Calculated properties

SevenNet-0 (machine-learned potential) run on KLiS2 [P63/mmc] (remark: without LO-TO splitting) finished: ω_max(Γ) = 492 cm-1